Computed values

| Crystal | Theory | Result |
|---|---|---|
| Pm-3m NbIr3(111) on R-3c AlF3(0001) | r2SCAN+rVV10 | shortest nearest-neighbor distance across the interface 2.08 Å; interfacial dipole energy -2.17 eV |
| MoP(10-10) (P-6m2)/Rb2PbCl6(100) (Fm-3m) interface | r2SCAN+rVV10 | shortest nearest-neighbor distance across the interface 2.16 Å; interfacial dipole energy 0.36 eV |
| HfRu(111) (Pm-3m)/HfB12(111) (Fm-3m) interface | r2SCAN+rVV10 | shortest nearest-neighbor distance across the interface 2.06 Å |
| HfSiS(001) (P4/nmm)/PbSb2O6(10-12) (P-31m) interface | r2SCAN+rVV10 | shortest nearest-neighbor distance across the interface 2.12 Å; interfacial dipole energy 0.06 eV |
| ThTe(110) (Pm-3m)/Mg2V2O7(001) (P-1) interface | r2SCAN+rVV10 | shortest nearest-neighbor distance across the interface 2.07 Å; interfacial dipole energy -1.68 eV |
| Im-3m Ra(111) on C2/c SrSiO3(10-1) | r2SCAN+rVV10 | shortest nearest-neighbor distance across the interface 2.77 Å; interfacial dipole energy 0.06 eV |
| AlB2(0001) (P6/mmm)/Li2Te(111) (Fm-3m) interface | r2SCAN+rVV10 | shortest nearest-neighbor distance across the interface 2.42 Å; interfacial dipole energy 1.59 eV |
| LaMg(111) (Pm-3m)/HfO2(111) (Fm-3m) interface | r2SCAN+rVV10 | shortest nearest-neighbor distance across the interface 2.02 Å; interfacial dipole energy -0.13 eV |
| Sb2Te3(0001) (R-3m)/Si(111) (Fd-3m) interface | r2SCAN+rVV10 | shortest nearest-neighbor distance across the interface 2.62 Å |
| NbGa3(101) (I4/mmm)/AlSb(110) (F-43m) interface | r2SCAN+rVV10 | shortest nearest-neighbor distance across the interface 2.51 Å; interfacial dipole energy 0.05 eV |
| Ti2O3(11-20) (R-3c)/KLuS2(10-11) (R-3m) interface | r2SCAN+rVV10 | shortest nearest-neighbor distance across the interface 2.08 Å; interfacial dipole energy 1.25 eV |
| Sb2Te3(0001) (R-3m)/SrIn2P2(0001) (P6_3/mmc) interface | r2SCAN+rVV10 | shortest nearest-neighbor distance across the interface 3.24 Å; interfacial dipole energy 0.01 eV |